{"compound": "gaseous NiH(dmamp)", "system": "name: (1-dimethylamino-2-methyl-2-propoxo)hydridonickel", "method": "B2GP-PLYP-D3(BJ)//ωB97X-D3(BJ)", "remark": "the singlet is spin-contaminated, so the true gap may differ much", "electronic energy of the singlet relative to the triplet [eV]": 0.46}